Simulation summary

gas-phase dissociative ionization e⁻ + HfCp(NH2)3 → HfCp(NH2)2⁺ + NH2 + 2 e⁻ | r2SCAN-D4//ωB97X-D3(BJ) (remark: not checked against measurements) | Eth (thermochemical, 0 K): 9.78 eV
polar dissociation of an isolated C2HCl3 molecule to CCl2CCl⁺ and H⁻ by electron impact, parent molecule: trichloroethylene | ωB97M-V//ωB97X-D3(BJ) (remark: not checked against measurements) | Eth (thermochemical, 0 K): 12.64 eV
dissociative electron ionisation of an isolated HfFCl3 molecule giving neutral HfCl3, F⁺ and 2 outgoing electrons | ωB97M-V//ωB97X-D3(BJ) (remark: not checked against measurements) | Eth (thermochemical, 0 K): 24.28 eV
gas-phase dissociative electron attachment e⁻ + Ru(EtCp)(CO) → Ru(CO)⁻ + EtCp | r2SCAN-D4//ωB97X-D3(BJ) (remark: not checked against measurements) | Eth (thermochemical, 0 K): 2.31 eV